DFT results

Task: estimate the r2SCAN result for double perovskite Ba2ZnWO6.
Answer: formation energy -2.71 eV per atom